The (110) surface of chalcopyrite CdSiAs2 [I-42d] (8.5 Å film) was studied in DFT (PBEsol), where its ionization energy equals 5.14 eV.